Computed values

Ti3Ru2Sn3 in P-62m
functional: r²SCAN
cell length a: 7.289 angstrom
cell length c: 3.084 angstrom

Cd2SiGeP4 in I-4
functional: r²SCAN
formation energy per atom: -0.22 eV atom⁻¹

tetragonal La$_2$Ir$_3$AgGa$_4$ in P$\bar{4}$m2
functional: r²SCAN
N(E) within ~0.4 eV of E$_F$: 0.664 states/eV per atom

Ta6Nb2CN3 in P2/m, Mo substituting for Nb, 1 in 4
functional: r²SCAN
N(E) within ~0.4 eV of E$_F$: 0.401 states/eV per atom

tetragonal Ba$_2$MgZn$_3$Ga$_4$ in P$\bar{4}$m2
functional: r²SCAN
cell length a: 4.501 angstrom
cell length c: 11.28 angstrom

Ti6TaIn5 in Cmmm
functional: GGA-PBEsol
formation energy per atom: -0.17 eV atom⁻¹

tetragonal CrFeNi$_6$ in P4/mmm, Fe$_\text{Cr}^{0}$ defect, 32-atom cell
functional: r²SCAN
avg. 1NN radial relaxation around the defect (+ outward, − inward): -0.018 angstrom
maximum change in position of a host atom: 0.019 angstrom

orthorhombic Ca$_3$Mg$_2$In$_3$ in Immm, (100) slab, 11.7 Å film
functional: mBEEF
calculated bandgap: 0.00 eV

1T-VBr$_2$, nanosheet, 1 layer
functional: HISS
remark: not the ground state
magnetic moment per atom: 1.00 μ_B/atom

monoclinic Ca$_2$AgSbS$_4$ in P2/m
functional: r²SCAN
V/N: 22.4 Å³/atom

monoclinic TiNb$_2$Si$_3$Ge$_3$ in C2
functional: GGA-PBEsol
K$_0$: 163 GPa

rhombohedral Pd$_2$AuSn$_4$ in R$\bar{3}$m, (0001) slab, 9.2 Å film
functional: GGA-PBEsol
calculated bandgap: 0.00 eV

trigonal Pd$_2$SnSe$_3$ in P$\bar{3}$m1, (0001) slab, 15.0 Å film
functional: r2SCAN+SOC
N(E) within ~0.2 eV of E$_F$: 0.525 states/eV per atom

L11 PtCu, Cr$_\text{Cu}$ defect, 1 in 16
functional: GGA-PBEsol
N(E) within ~0.4 eV of E$_F$: 0.580 states/eV per atom
spin polarization around the Fermi energy: 11.94 %
largest local magnetic moment (spin contribution): 2.811 μ_B

orthorhombic Cd$_3$HgSe$_4$ in Pmn2$_1$, Ga$_\text{Hg}$ defect, 1 in 4
functional: HSE06
remark: doubtful: it includes the strain energy of another functional's geometry
substitution energy E$_{sub}$: 0.19 eV

monoclinic SnH$_2$F$_2$ in P2$_1$, nanosheet, 2 layers
functional: HSE06+D3(BJ)
calculated bandgap: 5.02 eV